Calculated properties

| Compound | Symmetry | Theory | Result |
|---|---|---|---|
| SiO2 | Pnma | PBEsol | maximum phonon frequency at Γ (simulation cell) 1192 cm-1 |
| Mg2NbN3 | Cmcm | r²SCAN | maximum phonon frequency at Γ (simulation cell) 814.8 cm-1 |
| SrO | P4/nmm | r²SCAN+rVV10 | maximum phonon frequency at Γ (simulation cell) 428.4 cm-1 |
| Li3BaSr2P3 | R32 | r²SCAN | maximum phonon frequency at Γ (simulation cell) 408.3 cm-1; enthalpy of mixing ΔH_mix from the P-6m2 end members LiSrP and LiBaP 8.153 meV per atom |
| Lu2TaNbSe8 | P2 | PBEsol | maximum phonon frequency at Γ (simulation cell) 277.5 cm-1 |
| ordered K0.5Rb0.5AlS2 | Pm | PBEsol | maximum phonon frequency at Γ (simulation cell) 531.2 cm-1 |
| ordered Sn0.4Ge0.6Se0.4Te0.2S0.4 | Cm | PET-OMat-S (machine-learned potential) | maximum phonon frequency at Γ (simulation cell) 229.6 cm-1 |
| Fr2CuAgSO3 | Cm | r²SCAN | maximum phonon frequency at Γ (simulation cell) 609.9 cm-1 |
| Cs2SrSe2O8 | R-3m | HSE06 | maximum phonon frequency at Γ (simulation cell) 944.2 cm-1 |
| mercuric selenide | P42/mnm | r²SCAN | maximum phonon frequency at Γ (simulation cell) 179.8 cm-1 |
| LiHfSe2 | P-3m1 | PET-OMAD-S (machine-learned potential) | maximum phonon frequency at Γ (simulation cell) 315.7 cm-1 |
| Fr2AgAuS2 | C2/m | r²SCAN | maximum phonon frequency at Γ (simulation cell) 325.1 cm-1; enthalpy of mixing ΔH_mix from the Cmcm end members FrAgS and FrAuS -1.334 meV per atom |
| SnPb3STe2Se | Pm | PET-OMat-S (machine-learned potential) | maximum phonon frequency at Γ (simulation cell) 190.9 cm-1; enthalpy of mixing ΔH_mix from the Pmm2 end members SnPb3STe3 and SnPb3SSe3 2.850 meV per atom |
| ordered CsBr0.75I0.25 | Cmmm | r²SCAN | maximum phonon frequency at Γ (simulation cell) 79.79 cm-1 |
| stannite Ag2CdGeSe4 | I-42m | r²SCAN | maximum phonon frequency at Γ (simulation cell) 266.8 cm-1 |
| yttria | R-3c | r²SCAN | maximum phonon frequency at Γ (simulation cell) 585.6 cm-1 |